Zn substituted for one N atom in the top plane of the N-terminated ε-TaN(10-11) surface (Zn moves off-site on relaxation) was studied in rev-vdW-DF2 (remark: metastable, as the impurity lies lower away from the site), where its height of Zn above the clean surface's top atoms equals 1.16 Å, its displacement of Zn from the lattice site equals 1.22 Å, its distance from Zn to the nearest Ta equals 2.66 Å, its distance from Zn to the nearest N equals 3.02 Å, its Bader charge of Zn equals -0.24 e and its largest displacement of a host atom equals 0.12 Å.

Within rev-vdW-DF2, Mo/Si-terminated tetragonal MoSi2(110) with one Mo atom at 2.3 Å depth replaced by Zn is found to have a height of Zn above the clean surface's top atoms of -1.95 Å, a displacement of Zn from the lattice site of 0.35 Å, a distance from Zn to the nearest Si of 2.67 Å, a distance from Zn to the nearest Mo of 2.89 Å, a Bader charge of Zn of 0.25 e and a largest displacement of a host atom of 0.39 Å.